Computed values

Crystal & Space group & System & Functional & Remark & Result \\
\hline
an O vacancy in amorphous In-Ga oxide (In:Ga = 1:5) & - & 180-atom sample no. 3 & HSE06 (relaxed in HSE06) + transition-state theory with r2SCAN prefactors & a learned potential made the glass; not checked against measurements; corrected for the glass's own relaxation & common logarithm of the defect's effective diffusion coefficient in cm² s⁻¹, 100 °C, E_F = E_C, trapping at charge 0 included -26.3; common logarithm of the defect's effective diffusion coefficient in cm² s⁻¹, 200 °C, E_F = E_C, trapping at charge 0 included -21.2; common logarithm of the defect's effective diffusion coefficient in cm² s⁻¹, 300 °C, E_F = E_C, trapping at charge 0 included -17.7; common logarithm of the defect's effective diffusion coefficient in cm² s⁻¹, 400 °C, E_F = E_C, trapping at charge 0 included -15.3 \\
Q³ α-cristobalite SiO₂(101) surface (4.9 SiOH nm⁻²) & - & band of the Si-O stretch of OH bonded to Si (mixed with the bend of OH bonded to Si; motion of the slab's own bonds; 5 modes per cell) at the reacting site before the step O-H* + Hf(OMe)4 → O-Hf(OMe)3* + MeOH, 1.6 nm² supercell & rev-vdW-DF2 & - & average length of the stretching bonds 1.645 Å \\
the reaction Al(CH3)3Cl* → Al(CH3)2Cl* + CH3* on W(110) & - & - & optB88-vdW//rev-vdW-DF2 & this method puts whole depositions too far uphill; a bond is so stretched that an adsorbate may be little more than its pieces & energy of reaction with all species adsorbed separately -0.28 eV \\
H_i at the Si₃N₄/GaN interface for both polarities of GaN & - & 0.0 Å into the amorphous Si3N4 from interface 2, the N face, (000-1), of GaN against Si3N4, bonded to 1 N at charge +1, bonded to 1 N at charge -1 & HISS & one site in one model; a metastable level in HSE06; the defect moves or rebonds away from this site; the H stays a proton, with its electrons on the stack's own atoms; the same calculation in HSE06 missed its lab check & trap energy E_T − E_V for the +1/0 transition, with respect to the GaN valence band 3.65 eV \\
neutral Cs atom interacting with a neutral Lu atom in vacuum & - & energies in the center-of-mass system, collision at zero impact parameter, lowest state found & scalar-relativistic MP2 & not checked against measurements & r_min(E = 1 eV) 2.766 Å; r_min(E = 10 eV) 1.944 Å; r_min(E = 30 eV) 1.617 Å; r_min(E = 100 eV) 1.281 Å; r_min(E = 300 eV) 1.002 Å; r_min(E = 1000 eV) 0.745 Å \\
gaseous WCpH⁺ & - & cation of: (cyclopentadienyl)hydridotungsten & ωB97M-V//ωB97X-D3(BJ) & - & ground-state spin multiplicity (2S + 1) 4 \\
gaseous NEtMe2 & - & name: ethyldimethylamine & ωB97X-D3(BJ) & - & energy of zero-point vibrations 4.077 eV \\
product complex of the vapor-phase ligand redistribution NbBr₅ + Al(C₂H₅)₃ → Nb(C₂H₅)Br₄ + Al(C₂H₅)₂Br & - & spin multiplicity 1 & ωB97X-D3(BJ) & - & distance between the Al and Br atoms that become bonded in the reaction 2.42 Å; MBO of the Al–Br bond that forms in the reaction 0.61 \\
a-TiO₂ slab with 4.1 surface OH per nm² & - & reaction O-H* + MoOF4 → O-MoOF3* + HF, 1.46 nm² surface unit cell & r2SCAN+rVV10 & one patch of a glass that a learned potential made & Mo-O distance of the bond formed in the reaction, in the product geometry 1.79 Å \\
wurtzite Al0.67Sc0.33N with B on 8.33% of the cation sites & - & (0001) film at -3% biaxial strain, one quasi-random Al28Sc16B4N48 cell, single domain & r2SCAN+rVV10 & - & clamped-ion piezoelectric constant e33 -0.62 C m⁻²; internal-strain term of e33 2.09 C m⁻²; clamped-ion elastic constant C33 413 GPa \\
nitrogen-doped diamond (Fd-3m, 1.56% of C sites substituted, 2.8×10²¹ cm⁻³) & - & neutral dopants in a periodic supercell, lattice constants fixed at the undoped r2SCAN values, 3m site symmetry, without SOC & TASK on r2SCAN geometries & not checked against measurements & calculated mean energy of the majority-spin in-gap impurity band above the valence band maximum 2.20 eV; calculated in-gap impurity band minimum above the VBM (majority spin) 1.74 eV; calculated top of the majority-spin in-gap impurity band relative to the VBM 2.37 eV; degree of filling of the spin-majority impurity band in the forbidden gap 100 %; in-gap IB weight on N (majority spin, ↑) 27 %; percentage of the dopant-induced majority-spin band in the gap residing on the atoms next to nitrogen 47 % \\
Zn/Si co-doped zinc-blende GaN (12.5% Zn and 12.5% Si, as fractions of cation sites) & - & fully relaxed Ga₃₆Zn₆Si₆N₄₈ supercell, one special quasi-random structure & HSE06 on r2SCAN+rVV10 geometries & this method missed its lab check & calculated E_g (counting any defect levels) 2.85 eV \\
gas-phase silylation Ti(N(CH3)2)2Cl2 + SiH4 → Ti(N(CH3)2)(SiH3)Cl2 + HN(CH3)2 & - & - & PW6B95-D3(BJ)//ωB97X-D3(BJ) & not checked against measurements & reaction enthalpy ΔH_r (298 K) 111.0 kJ/mol \\
wurtzite AlN & No. 186 & (Va_N–Mg_Al) defect complex, charge +2, atom: Mg with 3 N at 1.95 to 1.98 Å, part of the defect & r2SCAN meta-GGA & - & ground-state Bader charge of Mg 1.58 e \\
β-Si3N4(0001) with 6.0 NH2 and 6.0 NH per nm² & - & band of the antisymmetric N-H stretch of hydrogen-bonded NH2 bonded to Si (one mode per cell) at the reacting site after the step N-H* + Hf(MeCp)2Me(OMe) → N-Hf(MeCp)2(OMe)* + CH4, 1.5 nm² cell & r2SCAN+rVV10 & such values missed their lab check in r2SCAN+rVV10; the product may have lower forms; rough for a hydrogen-bonded group & band position with Morse anharmonic correction 3441 1/cm \\
a-HfO₂ slab with 6.7 surface OH per nm² & - & (cyclopentadienyl)tris(dimethylamido)hafnium adsorbed on a full inhibitor layer of hexanethiol (bound by HexSH + OH* → C6H13S* + H2O; 4.2 per nm²), 1.19 nm² surface unit cell & HSE06-D3(BJ)//r2SCAN+rVV10 & not checked against measurements; one patch of a glass that a learned potential made & molecular ΔE_ads (negative for binding) -0.71 eV \\
gaseous InCl2(SMe) & - & name: dichloro(methanethiolato)indium & ωB97M-V//ωB97X-D3(BJ) & not checked against measurements & IP_vert 9.68 eV; AIE 9.19 eV; VEA 0.61 eV; adiabatic electron affinity (AEA) 1.98 eV; vertical detachment energy of the anion 3.16 eV \\
the gas-phase dissociation AlMe(nBu) → AlMe + nBu & - & - & B2GP-PLYP-D3(BJ)//ωB97X-D3(BJ) & not checked against measurements & dissociation energy at 0 K 1.66 eV \\
clean GaSb(110) & - & reaction Bi (adatom) + Sb (top layer) → Bi (top layer) + Sb (adatom) (an adatom's exchange into the top layer), 1.58 nm² cell & HSE06-D3(BJ)//r2SCAN+rVV10 & not checked against measurements & reaction energy 0.26 eV \\
H-adsorbed InP(110) (θ = 8.2 H/nm², initially adsorbate-free surface) & - & reaction 1/2 H2(g) → H(surface), surface unit cell of 1.47 nm² & RPBE//r2SCAN+rVV10 & r2SCAN+rVV10 missed its lab check on metals & mean ΔE_rxn from zero up to this coverage -0.09 eV; mean energy of reaction for raising the coverage from 5.4 per nm² to this value -0.09 eV \\
the Al adatom on Al/Zr-terminated L12 Al3Zr(100) & - & ideal cut, lowest-energy termination & DFT (PBEsol) & not checked against measurements & effective formation energy (stoichiometric bulk reference, 300 °C) 1.06 eV \\
zinc-blende SiGe & F-43m & interstitial Li, an ordered alloy, in the lowest form on its migration path & DFT (PBEsol) & a rival form or path lies close; not checked against measurements & diagonal component of the isotropic elastic dipole tensor, P_11 = P_22 = P_33 (charge state +1, E_F at VBM, positive for lattice expansion) 3.8 eV \\
gas-phase formation of NbClF₄ and HF from NbF₅ and HCl by protonolysis & - & - & ωB97M-V//ωB97X-D3(BJ) & - & Eckart κ(T) for the highest transition state at T = 100 °C 1; Eckart κ(T) for the highest transition state at T = 200 °C 1; Eckart κ(T) for the highest transition state at T = 300 °C 1; Eckart κ(T) for the highest transition state at T = 400 °C 1 \\
cubic Sc₂O₃ & No. 206 & Znᵢ defect, Δμ_i = 0 for all elements, relative to the elemental phases & r2SCAN with HSE06 band edges & a lower state may be missing; not checked against measurements & formation energy (E_F = E_g/2) 2.33 eV; preferred defect charge q with the electron chemical potential at mid-gap 2 e \\
AlH₃Cl* → AlH₃* + Cl* on Cu(111) & - & - & harmonic transition-state theory on rev-vdW-DF2 & this method missed its lab check on barriers & log10 of the forward rate constant in s⁻¹ at 200 °C 7.0; log10 of the forward rate constant in s⁻¹ at 300 °C 8.1; log10 of the forward rate constant in s⁻¹ at 400 °C 8.8; log10 of the reverse reaction rate per site in s⁻¹ at unit coverages and 300 °C 11.7 \\
hcp Ru(0001) / 12 atomic planes of O-terminated rutile RuO2(100) / hcp Ru(0001) junction & - & bottom layer first, 12, 5 and 12 surface cells matched in that order, strain at most 3%, close-packed rows parallel & RPBE & the same calculation in r2SCAN missed its lab check; an idealized interface; a layer is distorted or partly rebuilt; a lower structure may exist & adhesion energy between the RuO₂ and the upper Ru 1.53 J m-2 \\
formation of Ru(SiH₃)₂(tmm)(CO)₂ from Ru(tmm)(CO)₂ and Si₂H₆ via gas-phase oxidative addition & - & tmm: trimethylenemethane & ωB97M-V//ωB97X-D3(BJ) & this method missed its lab check on activation energies & enthalpy of activation at 298 K (singlet pathway, from separated reactants) -25.2 kJ/mol \\
Br in place of one Co atom 2.1 Å below the Al/Co-terminated CoAl(110) surface & - & Br relaxes off the site & RPBE on rescaled rev-vdW-DF2 geometries & the same calculation in rev-vdW-DF2 missed its lab check on pure metals; metastable, as a structure with a displaced host atom lies over 1 eV lower & formation energy of substitutional Br on the Co site, with μ_Br from gas-phase HBr − ½ H₂ and μ_Co from ferromagnetic bulk Co 4.64 eV; segregation energy relative to the equivalent site 4.1 Å below the surface (negative if this site is favored) -1.32 eV \\
zinc blende GaN with B on 2.08% of the cation sites & - & stress-free, one quasi-random Ga47BN48 cell & DFT-LDA & not checked against measurements & a 4.438 Å \\
bare Si(100), with buckled dimers (p(2×2)) & - & O atom (bonded to C) of intact adsorbed CO, coverage 0.85 per nm² & r2SCAN ΔSCF on r2SCAN+rVV10 geometries & not checked against measurements & ΔBE_initial(O 1s) vs. O bonded to C in CO(g) 0.99 eV \\
neutral Zr atom interacting with a neutral Pb atom in vacuum & - & zero of energy at infinitely separated atoms, lowest electronic state obtained & scalar-relativistic PBE0 & not checked against measurements & pair interaction energy at an interatomic distance of 0.35 Å 10995.0 eV; pair interaction energy at an interatomic distance of 0.4 Å 7574.0 eV; pair interaction energy at an interatomic distance of 0.45 Å 5301.1 eV; pair interaction energy at an interatomic distance of 0.5 Å 3794.2 eV; pair interaction energy at an interatomic distance of 0.6 Å 2093.3 eV; pair interaction energy at an interatomic distance of 0.7 Å 1230.6 eV \\
fluorosilicate glass (SiOF) with 7 atomic percent fluorine (model composition Si₃₆F₈O₆₈) & - & reaction Si-F + HCl → Si-Cl + HF of one molecule with one Si-F bond, one bond (r = 1.58 Å) selected for low E_TS, attacked Si with r(Si–F) = 1.58 Å and r(Si–O) = 1.60/1.61/1.61 Å, leaving F CN = 1 (Si) & PBE0-D3(BJ) on r2SCAN+rVV10 geometries & barely checked against measurements; the glass is a bond-switching model; probably about 0.2 eV too low, to judge by coupled cluster on molecules & saddle-point energy (isolated molecule + pristine glass taken as zero) 1.51 eV; reaction barrier measured from the molecule's most stable state beside the bond 1.70 eV \\